{"compound": "gaseous RuHF2⁻", "system": "triplet, anion of: difluorohydridoruthenium", "method": "ωB97X-D3(BJ)", "ZPE correction [eV]": 0.247}
{"compound": "reaction Mo(N(CH3)2)2(NH)* → Mo(N(CH3)2)2* + NH* on Mo/N-terminated β-Mo2N(001)", "method": "harmonic transition-state theory on rev-vdW-DF2", "remark": "this method missed its lab check on barriers", "lg(k_fwd/s⁻¹) at 200 °C": 1.1, "lg(k_fwd/s⁻¹) at 300 °C": 3.3, "lg(k_fwd/s⁻¹) at 400 °C": 4.9, "log10 of the site-normalized backward rate constant in s⁻¹ at unit coverages, 300 °C": 0.9}